When interstitial oxygen diffusion in NbB2 (space group P6/mmm) (at the highest-energy saddle point for 3D diffusion, O coordinated by 2 B and 3 Nb) is calculated with DFT (r2SCAN) (remark: the real crystal is probably full of vacancies, unlike this ideal one), the lower local-mode energy ħω_⊥ of oxygen transverse to the path (frozen host) is 82 meV and the higher O vibrational frequency ħω normal to the jump path in a rigid host lattice is 82 meV.
When interstitial O in Nb4N3 (space group I4/mmm) (another low site, O next to 6 Nb, 2.07 Å from the nearest ideal Nb site) is calculated with DFT (r2SCAN), the smallest ħω of the three localized O modes in a rigid host lattice is 35 meV, the energy quantum of the second-highest of the three localised oxygen vibrations with the host held fixed is 35 meV and the energy of the highest of the three local vibrational modes of O in a frozen host lattice is 41 meV.
When interstitial oxygen diffusion in V2AlC (space group P6_3/mmc) (at the energy maximum along the (001) in-plane migration path, 2 Al and 1 V around O) is calculated with DFT (r2SCAN), the lower local-mode energy ħω_⊥ of oxygen transverse to the path (frozen host) is 58 meV and the higher O vibrational frequency ħω normal to the jump path in a rigid host lattice is 72 meV.
When interstitial oxygen diffusion in MoP (space group P-6m2) (at the energy maximum along the (001) in-plane migration path, 1 P and 2 Mo around O) is calculated with DFT (r2SCAN), the lower local-mode energy ħω_⊥ of oxygen transverse to the path (frozen host) is 79 meV and the higher O vibrational frequency ħω normal to the jump path in a rigid host lattice is 88 meV.